According to mTASK, CSi$_{3}$ (P2/m) has a density of electronic states g(E) within roughly 0.2 eV on either side of the Fermi level of 0.160 states/eV per atom.

At the PBEsol level, ScCuSe$_{2}$ (P4/mmm) shows a density of electronic states g(E) within roughly 0.2 eV on either side of the Fermi level of 0.363 states/eV per atom, a Fermi velocity averaged over the Fermi surface of 4.688 10⁵ m/s, a Hill-averaged shear modulus G$_{H}$ of 32.07 GPa, a modulus of elasticity (Hill average) of 86.02 GPa, an elastic stiffness c11 of 137.6 GPa and an elastic stiffness c12 of 66.71 GPa.

At the PBEsol level, MgCuAl (Imma) (at 10 GPa) shows a density of electronic states g(E) within roughly 0.2 eV on either side of the Fermi level of 0.211 states/eV per atom.

At the optB88-vdW+SOC level, Ru$_{2}$MnNb (P4/mmm) shows a density of electronic states g(E) within roughly 0.2 eV on either side of the Fermi level of 0.591 states/eV per atom, a max. atomic spin moment m$_{s}$ of 3.283 μ_B and a largest magnitude of the atomic orbital moment μ$_{L}$ of 0.033 μ_B.

At the r2SCAN level, PdSb2 (Pnnm) shows a density of electronic states g(E) within roughly 0.2 eV on either side of the Fermi level of 0.361 states/eV per atom.

According to HISS, NiAs-type SnPt (P6$_{3}$/mmc) (+0.75% biaxial strain in the (0001) plane) has a density of electronic states g(E) within roughly 0.2 eV on either side of the Fermi level of 0.286 states/eV per atom, a Fermi velocity averaged over the Fermi surface of 13.29 10⁵ m/s, an energy difference ΔE with respect to the unstrained lattice of 2.063 meV/atom and an average of the two in-plane principal stresses (tension taken as positive) of 2.309 GPa.

According to WC, Sn$_{2}$Pd (Fm$\bar{3}$m) has a density of electronic states g(E) within roughly 0.2 eV on either side of the Fermi level of 0.400 states/eV per atom and a Fermi velocity averaged over the Fermi surface of 9.503 10⁵ m/s.

According to WC, VMo5 (Cmmm) has a density of electronic states g(E) within roughly 0.2 eV on either side of the Fermi level of 0.546 states/eV per atom.